crystal & space group & system & method & remark & E$_f$ [eV/atom] & lab value \\
\hline
Pt$_2$SSe$_5$Zr & #156 & - & HSE06 & doubtful: it includes the strain energy of another functional's geometry & -0.82 & - \\
ordered ZnS$_{0.5}$Se$_{0.5}$ & #8 & Cm chemical order, 44% hetero-pairs & LDA & - & -0.80 & - \\
LiMg$_7$ & #187 & - & vdW-DF2 & - & -0.02 & - \\
AlF$_6$Li & #225 & - & SevenNet-l3i5 (machine-learned potential) & - & -2.43 & - \\
As$_4$Ga$_4$In$_3$N$_3$ & #160 & - & PET-OMat-S (machine-learned potential) & - & 0.04 & - \\
Co$_2$Ni$_3$ & #65 & - & AM05 & doubtful: it includes the strain energy of another functional's geometry & 0.09 & - \\
WPdSi & Pnma & - & HSE06 & doubtful: it includes the strain energy of another functional's geometry & -0.23 & - \\
Hf3Sn2 & P4/mbm & - & MS-B86bl & - & -0.39 & - \\
Hg$_2$Mg$_2$Te$_5$Zn & #160 & - & HSE06 & doubtful: it includes the strain energy of another functional's geometry & -0.40 & - \\
AgAlSc$_4$Zn$_2$ & #12 & C2/m configuration & PET-MAD-S 1.6 (machine-learned potential) & - & -0.42 & - \\
BiOSc$_3$ & #221 & - & MS1 & - & -1.36 & - \\
HfInZr$_4$ & #65 & - & LDA & doubtful: it includes the strain energy of another functional's geometry & -0.14 & - \\
Au$_2$Co$_7$Y$_3$ & #166 & - & HSE06 & doubtful & -0.35 & - \\
CrPt$_6$V & #123 & - & r2SCAN & - & -0.45 & - \\
CsHSe & #11 & - & PBEsol+D4 & - & -0.70 & CsHSe (Pm-3m): formation enthalpy -36.7 kcal/mol (298 K) \\
Ba3OS2 & P-3m1 & P-3m1 order with 17% unlike pairs & r2SCAN & - & -2.48 & - \\
Ta4Os2NiPdSn4 & I-4 & - & MACE-MPA-0 (machine-learned potential) & - & -0.10 & - \\
BiH$_2$I$_4$La & #12 & - & PET-OMat-S+D3(BJ) (machine-learned potential) & - & -0.96 & - \\
Cl$_6$Li$_2$Ti & #162 & - & LDA & doubtful: it includes the strain energy of another functional's geometry & -1.89 & - \\
Mg$_2$S$_3$SeZn$_2$ & #160 & - & WC & doubtful: it includes the strain energy of another functional's geometry & -1.08 & - \\
CsRb$_3$Sn$_2$Zn$_2$ & #6 & - & PBEsol & - & -0.15 & - \\
Co$_2$PdSi$_2$ & #127 & - & r2SCAN & - & -0.43 & - \\
TiAgCu2 & Pmm2 & - & r2SCAN & - & 0.13 & - \\
Sr5CaO6 & C2/m & - & LDA & doubtful: it includes the strain energy of another functional's geometry & -3.28 & - \\